[r2SCAN+U] GaCrWO6 (P321): density ρ = 7.19 g/cm^3, energy relative to competing phases = 64 meV/atom
[r²SCAN] cubic NbAg₃Te₄ (P-43m): V/N = 33.2 Å^3/atom
[optB86b-vdW] tetragonal RuSiI (P4/nmm): net magnetic moment μ = 0.00 μB/atom
[PBE] GdPa2Sb3 (P63/mmc): net magnetic moment μ = 0.84 μB/atom
[HSE06] MgSnP2 (I-42d): computed min. direct gap = 2.10 eV
[r2SCAN+U] delafossite CoCuO₂: ΔH_f = -1.05 eV/atom
[r2SCAN+rVV10] triclinic H₃AsO₄ (P1), no spin: V/N = 8.9 Å^3/atom
[r2SCAN+rVV10] rhombohedral InCsI₂ (R-3m): density ρ = 4.30 g/cm^3, energy relative to competing phases = 73 meV/atom, E_coh per atom = 2.67 eV/atom
[r²SCAN] tetragonal Ti₃ZrBa₄O₁₂ (P4mm): density ρ = 6.00 g/cm^3, energy relative to competing phases = 5 meV/atom, E_coh per atom = 6.55 eV/atom
[r²SCAN] cubic IrZnBa₂O₆ (Fm-3m): net magnetic moment μ = 0.00 μB/atom
[r²SCAN] CaGeF6 (Imma): net magnetic moment μ = 0.00 μB/atom
[r2SCAN+U+V (U and V by linear response)] orthorhombic VLuO₃ (Pnma), element: V: highest r2SCAN+U+V on-site magnetic moment = 1.56 Bohr magnetons
[r²SCAN] orthorhombic Ni₃Th₂S₂ (Cmcm): net magnetic moment μ = 0.00 μB/atom
[HSE06] CaY2S4 (I-42d): computed min. direct gap = 3.12 eV
[HSE06] BaAl2SiO6 (P1): computed band gap = 6.67 eV
[r²SCAN] hexagonal InIrSm (P-62m): density ρ = 11.55 g/cm^3, energy relative to competing phases = -34 meV/atom, DOS at E_F = 0.69 per eV per atom
[HSEsol] monoclinic Cs₂SiS₃ (C2/m): net magnetic moment μ = 0.00 μB/atom
[PBE] hcp chromium monohydride: V/N = 6.7 Å^3/atom
[PBE] rhombohedral Mg₉Tb (R-3m), no spin: V/N = 24.0 Å^3/atom
[HSE06] tetragonal MnLiAs (P4/nmm): computed band gap = 1.37 eV
[r²SCAN] orthorhombic MgAgCsI₄ (I222): V/N = 45.7 Å^3/atom
[PBE] trigonal ScAgP₂S₆ (P-31c): computed band gap = 2.02 eV
[PBE] hexagonal Al₃GdO₆ (P6₃/m): maximum on-site magnetic moment = 6.77 Bohr magnetons, saturation magnetisation μ_0M_s = 0.00 T, energetic preference for ferromagnetism over the lowest-lying alternative ordering = -4 meV per magnetic atom
[PBE] trigonal yttrium oxyfluoride: density ρ = 5.11 g/cm^3, energy relative to competing phases = 16 meV/atom, E_coh per atom = 6.69 eV/atom; vs measured: density = 5.23 g/cm³ (rhombohedral, powder, X-ray density, X-ray diffraction)